crystal; symmetry; system; theory; remark; result
alpha-Ga2O3; -; +4.5% uniaxial strain along [1-100]; mBEEF; -; "E_strain 15.65 meV atom⁻¹; stress along the uniaxial loading direction (positive for tension) 11.54 GPa"
Sn2GePb5; Pm; +3% biaxial strain in the (001) plane; PBEsol; doubtful; E_strain 12.07 meV atom⁻¹
Bi2GeO5; Cmc2_1, no. 36; +1.5% biaxial strain in the (100) plane, other dimensions held; r2SCAN; -; "E_strain 2.682 meV atom⁻¹; average in-plane stress (σxx + σyy)/2 (tensile > 0) 1.836 GPa"
Sr2CN2F2; P-3m1, no. 164; +0.5% uniaxial strain along [1-100]; r2SCAN; -; "E_strain 0.095 meV atom⁻¹; stress along the uniaxial loading direction (positive for tension) 0.360 GPa"
ordered Si1.5Ge0.5C3; Cm, no. 8; +1.5% biaxial strain in the (100) plane; OFR2; -; "E_strain 6.097 meV atom⁻¹; average in-plane stress (σxx + σyy)/2 (tensile > 0) 6.714 GPa"
LiScAlBiO6; R3, no. 146; +3% uniaxial strain along [1-100]; PBEsol; -; "E_strain 5.222 meV atom⁻¹; stress along the uniaxial loading direction (positive for tension) 5.000 GPa"
gamma′-Ni3Al; Pm-3m, no. 221; -1% uniaxial strain along [001]; PET-OMat-S (machine-learned potential); -; "E_strain 0.437 meV atom⁻¹; stress along the uniaxial loading direction (positive for tension) -1.213 GPa"
TiRh2Ge2; I4/mmm, no. 139; +2% biaxial strain in the (001) plane; PET-OMat-S (machine-learned potential); -; "E_strain 7.244 meV atom⁻¹; average in-plane stress (σxx + σyy)/2 (tensile > 0) 3.392 GPa"
Mg2SnS3O; Cm, no. 8; +3.6% shear strain between [001] and [010]; PBEsol; -; "E_strain 1.412 meV atom⁻¹; tangential stress 0.591 GPa"
WTe2; R3m, no. 160; +1.5% biaxial strain in the (0001) plane; r2SCAN+rVV10; -; "E_strain 5.460 meV atom⁻¹; average in-plane stress (σxx + σyy)/2 (tensile > 0) 2.231 GPa"
K2RbBiF6; R3, no. 146; +3% biaxial strain in the (11-20) plane; MACE-MPA-0 (machine-learned potential); -; "E_strain 3.986 meV atom⁻¹; average in-plane stress (σxx + σyy)/2 (tensile > 0) 0.915 GPa"
ordered MgS0.5Te0.5; R3m, no. 160; +1.5% shear strain between [1-100] and [0001]; PBEsol; -; "E_strain 0.202 meV atom⁻¹; tangential stress 0.158 GPa"
magnetite (Fe3O4); Fd-3m; +3% uniaxial strain along [001], other dimensions held; SevenNet-0 (machine-learned potential); -; "E_strain 4.302 meV atom⁻¹; stress along the uniaxial loading direction (positive for tension) 4.232 GPa"
ordered Ga0.5Al0.5As; P3m1, no. 156; +1% biaxial strain in the (0001) plane; PBEsol; -; "E_strain 2.156 meV atom⁻¹; average in-plane stress (σxx + σyy)/2 (tensile > 0) 1.573 GPa"
ordered BaSe0.25S0.5Te0.25; Pmmm, no. 47; +1.5% uniaxial strain along [001]; N12; -; "E_strain 1.102 meV atom⁻¹; stress along the uniaxial loading direction (positive for tension) 0.723 GPa"
wurtz-stannite Cu2CdSiSe4; -; +3% uniaxial strain along [010], other dimensions held; PBEsol; -; "E_strain 5.948 meV atom⁻¹; stress along the uniaxial loading direction (positive for tension) 2.845 GPa"
HfSn3SSe7; P3m1, no. 156; -1.2% biaxial strain in the (0001) plane; LDA; -; "E_strain 3.122 meV atom⁻¹; average in-plane stress (σxx + σyy)/2 (tensile > 0) -1.698 GPa"
GeSb2S4; R-3m, no. 166; -1% biaxial strain in the (0001) plane; r2SCAN+rVV10; -; "E_strain 1.749 meV atom⁻¹; average in-plane stress (σxx + σyy)/2 (tensile > 0) -1.231 GPa"
Li4OBr2; I4/mmm, no. 139; +0.75% uniaxial strain along [110]; PET-MAD-S 1.6 (machine-learned potential); -; "E_strain 0.189 meV atom⁻¹; stress along the uniaxial loading direction (positive for tension) 0.521 GPa"
Ba2SrCl6; P-62m, no. 189; +3% shear strain between [1-100] and [0001]; PBEsol; -; "E_strain 1.513 meV atom⁻¹; tangential stress 0.606 GPa"
Li2O; Fm-3m, no. 225; +4.5% shear strain between [001] and [110]; rigid-ion Morse (force field); -; "E_strain 3.501 meV atom⁻¹; tangential stress 3.020 GPa"
Sn2GeSi; Pmm2; +1.5% biaxial strain in the (001) plane; HSE06; -; "E_strain 3.912 meV atom⁻¹; average in-plane stress (σxx + σyy)/2 (tensile > 0) 1.480 GPa"
2H-CuAlO2; P6_3/mmc, no. 194; +2% biaxial strain in the (11-20) plane, other dimensions held; r2SCAN; -; "E_strain 12.35 meV atom⁻¹; average in-plane stress (σxx + σyy)/2 (tensile > 0) 9.925 GPa"
ordered Ti2Mo0.5W0.5Al3; C2/m, no. 12; +1.6% uniaxial strain along [010], other dimensions held; PET-OMat-S (machine-learned potential); -; "E_strain 2.628 meV atom⁻¹; stress along the uniaxial loading direction (positive for tension) 3.274 GPa"